Compound & Case & Method & Remark & Al 2p3/2 binding energy (referenced to the vacuum level of the adsorbate-free surface, calibrated to one measured line) [eV] \\
\hline
bare α-Al2O3(0001) & surface Al atom (bonded to 3 O, and to F of the adsorbate; 0.6 Å above the adsorbate-free surface's top heavy atom) beside intact adsorbed MoF6, coverage 0.73 per nm² & HSE06 ΔSCF on r²SCAN+rVV10 geometries & its lab check passed, but had no case like this; partly dissociated, with a bond stretched by over 18%; its calibration, in a metal, may not carry over; at best metastable, as a reacted form is lower; a bond of the surface opens & 79.50 \\